DFT results

Crystal, Symmetry, Case, expt., Theory, Result
wurtzite cadmium(II) selenide (101̄0) surface, -, 14.9 Å film, CdSe (P63mc): ionisation energy = 6.65 eV, PBE, ionization energy 5.64 eV
HgMgSeTe, #160, "I dopant on a Te site (next to 3 Hg and 1 Mg), 1 in 8", -, PET-OMat-S (machine-learned potential), substitution energy -0.27 eV
Janus SnSSe, -, -, -, PET-OMAD-S+D3(BJ) (machine-learned potential), volume 22.3 Å³/atom
CrPtTe4, P-3m1, -, -, PET-OMat-S (machine-learned potential), lowest optical phonon at the zone centre (negative if imaginary) 27.44 cm⁻¹